Computed values

- SnGeSi4 [I-4m2, #119], sheared by +2.4% between the [110] and [001] axes: PET-OMAD-S (machine-learned potential) Tr(κL)/3 at 300 K 26.58 W/(m K), κ_lat ⊥ c at 300 K 30.85 W/(m K), lattice contribution to the c-axis thermal conductivity at 300 K 18.04 W/(m K), Tr(κL)/3 at 300 K with zero isotopic mass variance 29.14 W/(m K)